First-principles data

LaIrIn2 (Cmcm), (001) surface, 12.2 Å film by SevenNet-l3i5 (machine-learned potential) → surface formation energy 0.7 J/m²